DFT results

- AlO6SbZr (P4_2nm): r²SCAN shifted to the HSE06 gap refractive index at long wavelengths 1.94, electronic permittivity 3.75, refractive index at 589 nm 1.97, birefringence at long wavelengths 0.104, birefringence at 589 nm 0.109, Abbe number 44
- ordered CsBr0.8Cl0.2 (I4/mmm): r²SCAN+rVV10 shifted to the HSE06 gap refractive index at long wavelengths 1.61, electronic permittivity 2.60, refractive index at 589 nm 1.63, birefringence at long wavelengths 0.000, birefringence at 589 nm 0.000, Abbe number 39
- O8PaRbV2 (P-3m1): r²SCAN shifted to the HSE06 gap refractive index at long wavelengths 1.86, electronic permittivity 3.46, refractive index at 589 nm 1.91, birefringence at long wavelengths 0.072, birefringence at 589 nm 0.070, Abbe number 23
- CuHPO3·2H2O (P21/c): r²SCAN+rVV10 shifted to the HSE06 gap refractive index at long wavelengths 1.62, electronic permittivity 2.62, refractive index at 589 nm 1.64, birefringence at long wavelengths 0.058, birefringence at 589 nm 0.069, Abbe number 46
- AgTe2Y (P3m1): r²SCAN+rVV10 shifted to the HSE06 gap refractive index at long wavelengths 2.89, electronic permittivity 8.37, refractive index at 589 nm 3.42, birefringence at long wavelengths 0.042, birefringence at 589 nm 0.054, onset of direct absorption at 1 per μm 2.43 eV
- NaNbO6RaTi (F-43m): r²SCAN shifted to the HSE06 gap refractive index at long wavelengths 2.28, electronic permittivity 5.20, refractive index at 589 nm 2.39, Abbe number 14, onset of direct absorption at 1 per μm 3.29 eV, calculated onset above band gap 0.27 eV
- Ba3PbBr8 (I4/mmm): r²SCAN+rVV10 shifted to the HSE06 gap refractive index at long wavelengths 1.91, electronic permittivity 3.64, refractive index at 589 nm 1.96, birefringence at long wavelengths 0.001, birefringence at 589 nm 0.002, Abbe number 24
- AgF8Tl2 (C2/m): r²SCAN shifted to the HSE06 gap refractive index at long wavelengths 1.75, electronic permittivity 3.05, refractive index at 589 nm 1.83, birefringence at long wavelengths 0.133, birefringence at 589 nm 0.164, Abbe number 8.1
- Cl6GaPbY (P4_2nm): r²SCAN+rVV10 shifted to the HSE06 gap refractive index at long wavelengths 1.91, electronic permittivity 3.66, refractive index at 589 nm 1.98, birefringence at long wavelengths 0.041, birefringence at 589 nm 0.043, Abbe number 20
- CoH6LiRb2 (P-3m1): r²SCAN shifted to the HSE06 gap refractive index at long wavelengths 1.68, electronic permittivity 2.82, refractive index at 589 nm 1.71, birefringence at long wavelengths 0.030, birefringence at 589 nm 0.036, Abbe number 34
- Cs2Se5Si2 (C2/c): r²SCAN+rVV10 shifted to the HSE06 gap refractive index at long wavelengths 2.12, electronic permittivity 4.48, refractive index at 589 nm 2.21, birefringence at long wavelengths 0.018, birefringence at 589 nm 0.023, Abbe number 16
- C10H6O4 (Fdd2): r²SCAN+rVV10 shifted to the HSE06 gap refractive index at long wavelengths 1.86, electronic permittivity 3.46, refractive index at 589 nm 1.96, birefringence at long wavelengths 0.432, birefringence at 589 nm 0.531, Abbe number 9.8
- BaBiGaO4 (P21/m): r²SCAN shifted to the HSE06 gap refractive index at long wavelengths 1.93, electronic permittivity 3.74, refractive index at 589 nm 1.98, birefringence at long wavelengths 0.048, birefringence at 589 nm 0.054, Abbe number 25
- Ag3AmF7 (Cm): r²SCAN shifted to the HSE06 gap refractive index at long wavelengths 1.89, electronic permittivity 3.59, refractive index at 589 nm 2.13, birefringence at long wavelengths 0.223, birefringence at 589 nm 0.282, onset of direct absorption at 1 per μm 1.66 eV
- Dy3GaO6 (Cmc2_1): r²SCAN shifted to the HSE06 gap refractive index at long wavelengths 1.92, electronic permittivity 3.67, refractive index at 589 nm 1.94, birefringence at long wavelengths 0.031, birefringence at 589 nm 0.033, Abbe number 47
- AlB2FeO6 (R-3): r²SCAN+U shifted to the HSE06 gap refractive index at long wavelengths 1.87, electronic permittivity 3.50, refractive index at 589 nm 1.92, birefringence at long wavelengths 0.064, birefringence at 589 nm 0.066, Abbe number 26